Simulation summary

1. ilmenite FeTiO3 [R-3]: PBE+U (remark: in the listed cell's axes, as a mean over any domains of the calculated P-1 structure) elastic constant C11 280 GPa, elastic constant C12 147 GPa, elastic constant C13 102 GPa, elastic constant C33 227 GPa, elastic constant C44 42.4 GPa, elastic constant C66 66.4 GPa
2. inverse spinel Fe2TiO4 [Imma, No. 74]: optB86b-vdW (remark: in the model cell's axes, which needn't be the real crystal's) elastic constant C11 213 GPa, elastic constant C12 126 GPa, elastic constant C13 141 GPa, elastic constant C33 223 GPa, elastic constant C44 43.9 GPa, elastic constant C66 27.1 GPa
3. SiB6 [Pm-3m, No. 221]: B3LYP (remark: from a calculation that gave no moduli) elastic constant C11 418 GPa, elastic constant C12 18.2 GPa, elastic constant C13 18.2 GPa, elastic constant C33 418 GPa, elastic constant C44 -5.4 GPa, elastic constant C66 -5.4 GPa
4. B4C [Cm]: DFT (PBEsol) (remark: in the model cell's axes, which needn't be the real crystal's) elastic constant C11 499 GPa, elastic constant C12 108 GPa, elastic constant C13 99.0 GPa, elastic constant C33 559 GPa, elastic constant C44 199 GPa, elastic constant C66 184 GPa
5. MgIn2S4 [Imma]: r²SCAN+D4 (remark: in the model cell's axes, which needn't be the real crystal's) elastic constant C11 131 GPa, elastic constant C12 38.4 GPa, elastic constant C13 66.2 GPa, elastic constant C33 98.0 GPa, elastic constant C44 42.5 GPa, elastic constant C66 15.9 GPa
6. inverse spinel NiFe2O4 [Imma, No. 74]: PBE+U (remark: in the model cell's axes, which needn't be the real crystal's) elastic constant C11 278 GPa, elastic constant C12 110 GPa, elastic constant C13 131 GPa, elastic constant C33 242 GPa, elastic constant C44 77.8 GPa, elastic constant C66 54.8 GPa
7. Re3B [Cmcm, No. 63]: revPBE (remark: from a calculation that gave no moduli) elastic constant C11 573 GPa, elastic constant C12 257 GPa, elastic constant C13 253 GPa, elastic constant C33 531 GPa, elastic constant C44 -46.6 GPa, elastic constant C66 227 GPa
8. NiCr2O4 [Fd-3m]: MS2 (remark: in the listed cell's axes, as a mean over any domains of the calculated Imma structure) elastic constant C11 260 GPa, elastic constant C12 162 GPa, elastic constant C13 162 GPa, elastic constant C33 260 GPa, elastic constant C44 79.2 GPa, elastic constant C66 79.2 GPa; vs measured: C11 = 252 GPa (spinel), C12 = 140 GPa (spinel), C44 = 83.5 GPa (spinel)
9. W5B21 [P6_3/m, No. 176]: hybrid DFT (HSE06) (remark: perhaps far from converged in the k-mesh; in the model cell's axes, which needn't be the real crystal's) elastic constant C11 662 GPa, elastic constant C12 111 GPa, elastic constant C13 151 GPa, elastic constant C33 581 GPa, elastic constant C44 282 GPa, elastic constant C66 276 GPa
10. FeGe(OH)6 [P1, No. 1]: MS2 (remark: in the model cell's axes, which needn't be the real crystal's) elastic constant C11 240 GPa, elastic constant C12 33.4 GPa, elastic constant C13 32.6 GPa, elastic constant C33 256 GPa, elastic constant C44 54.6 GPa, elastic constant C66 59.2 GPa
11. coulsonite (FeV2O4): PBE+U (remark: in the listed cell's axes, as a mean over any domains of the calculated Fddd structure) elastic constant C11 219 GPa, elastic constant C12 135 GPa, elastic constant C13 135 GPa, elastic constant C33 219 GPa, elastic constant C44 73.0 GPa, elastic constant C66 73.0 GPa
12. bct In: HSE06+D3 (remark: in the listed cell's axes, as a mean over any domains of the calculated Fm-3m structure; from a calculation that gave no moduli) elastic constant C11 59.3 GPa, elastic constant C12 39.7 GPa, elastic constant C13 51.2 GPa, elastic constant C33 47.8 GPa, elastic constant C44 9.8 GPa, elastic constant C66 -1.7 GPa; vs measured: C11 = 44.5 GPa (single crystal, 293 K), C12 = 40.56 GPa (bct, single crystal, 77 K), C13 = 40.5 GPa (single crystal, 293 K), C33 = 44.9 GPa (tetragonal, single crystal), C44 = 6.51 GPa (single crystal, 300 K), C66 = 12.2 GPa (tetragonal, single crystal, 300 K, adiabatic)
13. θ-CuAl2 [I4/mcm, No. 140]: B3LYP (remark: from a calculation that gave no moduli) elastic constant C11 179 GPa, elastic constant C12 41.3 GPa, elastic constant C13 48.2 GPa, elastic constant C33 165 GPa, elastic constant C44 -19.6 GPa, elastic constant C66 44.6 GPa
14. Cs2HgCl4 [Pnma, No. 62]: rVV10 (remark: from a calculation that gave no moduli) elastic constant C11 38.3 GPa, elastic constant C12 10.7 GPa, elastic constant C13 8.4 GPa, elastic constant C33 16.1 GPa, elastic constant C44 0.1 GPa, elastic constant C66 0.4 GPa
15. FeAl [Pm-3m, No. 221]: revPBE (remark: in the listed cell's axes, as a mean over any domains of the calculated P4/mmm structure) elastic constant C11 228 GPa, elastic constant C12 96.5 GPa, elastic constant C13 96.5 GPa, elastic constant C33 228 GPa, elastic constant C44 128 GPa, elastic constant C66 128 GPa
16. Mg7Si4O14(OH)2 [C2, No. 5]: PBE0 (remark: in the model cell's axes, which needn't be the real crystal's) elastic constant C11 260 GPa, elastic constant C12 65.9 GPa, elastic constant C13 87.6 GPa, elastic constant C33 286 GPa, elastic constant C44 89.8 GPa, elastic constant C66 85.1 GPa